DFT results

tetragonal Ga8 N3 P5 [No. 139] was studied in DFT (PBE), where its density equals 5.362 g/cm³, its mean distance to the nearest neighbour equals 2.373 Å, its lattice constant a equals 6.922 Å, its lattice constant c equals 9.755 Å, its mean distance from N to its 6 nearest neighbours equals 2.394 Å and its mean distance from P to its 6 nearest neighbours equals 2.480 Å.
orthorhombic Mg3 P1 Sb1 [No. 67] was studied in DFT (PBEsol), where its density equals 3.084 g/cm³, its mean distance to the nearest neighbour equals 2.623 Å, its lattice constant a equals 8.142 Å, its lattice constant b equals 9.533 Å, its lattice constant c equals 6.261 Å and its mean distance from Sb to its 6 nearest neighbours equals 2.895 Å.
Within DFT (PBEsol), tetragonal Li2 Nb1 Ti1 [No. 123] is found to have a density of 4.301 g/cm³, a mean distance to the nearest neighbour of 2.687 Å, a mean distance from Nb to its 8 nearest neighbours of 2.687 Å and a mean distance from Ti to its 8 nearest neighbours of 2.687 Å.
Within DFT (r2SCAN), monoclinic Br7 Cl2 Cs3 Mg3 [No. 12] is found to have a density of 3.847 g/cm³, a mean distance to the nearest neighbour of 2.830 Å, a lattice constant a of 13.14 Å, a lattice constant b of 7.636 Å, a lattice constant c of 10.51 Å and a β of the conventional cell of 115.6 °.
trigonal Gd3 In1 O12 Sc4 [No. 156] was studied in DFT (PBE), where its density equals 6.301 g/cm³, its mean distance to the nearest neighbour equals 2.209 Å, its lattice constant a equals 3.546 Å, its lattice constant c equals 23.19 Å, its mean distance from Gd to its 7 nearest neighbours equals 2.382 Å and its mean distance from In to its 7 nearest neighbours equals 2.334 Å.
Within DFT (r2SCAN), ZrSnO4 [Pmma] is found to have a density of 3.679 g/cm³, a mean distance to the nearest neighbour of 1.978 Å, a lattice constant a of 4.014 Å, a lattice constant b of 6.495 Å, a lattice constant c of 9.484 Å and a mean distance from Zr to its 5 nearest neighbours of 2.037 Å.
ZnCdRh4O8 [F-43m] was studied in DFT (r2SCAN), where its density equals 7.277 g/cm³, its mean distance to the nearest neighbour equals 2.043 Å, its lattice constant a equals 8.684 Å, its mean distance from Zn to its 4 nearest neighbours equals 2.044 Å and its mean distance from Cd to its 4 nearest neighbours equals 2.144 Å.
Mg3Al [P63/mmc] was studied in DFT (PBE), where its density equals 1.974 g/cm³, its mean distance to the nearest neighbour equals 3.046 Å, its lattice constant a equals 6.158 Å, its lattice constant c equals 5.117 Å and its mean distance from Al to its 12 nearest neighbours equals 3.090 Å.